Compound & Symmetry & Case & Theory & Remark & Result \\
\hline
zirconium(IV) oxide (ZrO$_{2}$) & Pca2$_{1}$ & Cl at the O position, 4a site at x = 0.13, y = 0.43, z = 0.36, growth conditions giving the lowest defect formation energy & r2SCAN with HSE06 band edges & further charges may be stable & formation energy with Fermi level at valence band top (charge +1) -1.85 eV; formation energy with Fermi level at valence band top (charge 0) 2.90 eV; formation energy with Fermi level at valence band top (charge -1) 7.93 eV \\
sodium lithium carbonate (NaLiCO$_{3}$) & P1 & (001) facet, Na termination above Na and O and, on the other side, Li termination above Li and O & r²SCAN & - & mean surface energy 0.58 J/m²; filled surface states above valence top 0.38 eV; mean tensile surface stress averaged over directions 0.6 N/m \\